Calculated properties

Formula & Symmetry & System & Theory & net atomic charge of Pd from Bader analysis, defect charge state +2 [e] & net atomic charge of Pd from Bader analysis, defect charge state +1 [e] & net atomic charge of Pd from Bader analysis, defect charge state 0 [e] \\
\hline
4H-SiC & P63mc & Pd on C's site, on the 2b site with 4 Si neighbours at a mean 1.88 Å & r2SCAN & -1.46 & -1.40 & -1.40 \\